DFT results

When Ba on Hf's site next to interstitial F in monoclinic HfO2 [P21/c] (charge -1, on the O site with 3 Hf at 2.04 to 2.14 Å, atom: Ba with 7 O at 2.41 to 2.70 Å and 1 F at 2.42 Å, part of the defect) is calculated with r²SCAN ΔSCF (remark: such values missed their lab check, which had only other elements), the ΔE_B(Ba 3d) relative to Ba_Hf (q = -2) is 0.47 eV, the Ba 3d initial-state CLS vs. Ba_Hf (q = -2) is 0.43 eV and the final-state contribution to the Ba 3d core-level shift relative to Ba on the Hf site in charge state -2 is 0.04 eV.